Simulation summary

An N atom (in C5H15N2Sn; bonded to 2 C and Sn) of the adsorbed product of the step O-H* + SnMe(NMe2)3 → O-SnMe(NMe2)2* + HNMe2 on hydroxylated w-ZnO(0001) with a bridging OH coverage of 5.6 nm⁻² (coverage 0.92 per nm²) was studied in PBEsol ΔSCF on r2SCAN+rVV10 geometries (remark: not checked against measurements; the slab has an unscreened polarization field; the product may have lower forms), where its core-level N 1s binding-energy shift (relative to N bonded to 2 C and Sn in gaseous SnMe(NMe2)3) equals -2.34 eV.
a t-ZrO2 (101) slab in vacuum (P42/nmc, 6 cation layers) (indexed on a 3.6 × 3.6 × 5.2 Å cell, 1×2 cell, bare, doped with 2 La for Zr and 1 O vacancy per 91 Å² cell, dopants in the middle layers) was studied in r2SCAN on r2SCAN+rVV10 geometries (remark: not checked against measurements; the doped film is only metastable), where its solution energy E_sol of La from hexagonal La2O3, with release of monoclinic ZrO2 equals 0.333 eV per La and its unsigned change in vacuum-level step relative to the undoped film equals 0.11 eV.
The vacancy–La complex (V_O–La_Zr) in m-ZrO2 (charge -2, spin 1/2, on the O site with 3 Zr at a mean 2.09 Å, about C1 symmetry) was studied in DD-PBE0 on HSE06 geometries, where its N↑ − N↓ summed over all La atoms equals 0.02 electrons, its N↑ − N↓ summed over all O atoms equals 0.31 electrons and its N↑ − N↓ summed over all Zr atoms equals 0.67 electrons.
An O atom (bonded to 2 Ga and 1 Zn at 1.84 to 1.99 Å) in amorphous InGaZnO_x (In/Ga/Zn molar ratio 1/3/2) (defect-free, quenched sample 8) was studied in HSE06 on r2SCAN geometries (remark: such values missed their lab check; a learned potential made the glass), where its ¹⁷O quadrupole coupling C_Q (eQV_zz/h) equals 4.21 MHz.